formula; space group; method; remark; density of states within about 0.4 eV of the Fermi level [states/eV per atom]
monoclinic Se8SiTi3; C2/m, no. 12; PBE; -; 0.349
monoclinic Ge11Sn; Cm, no. 8; PBEsol; doubtful; 0.080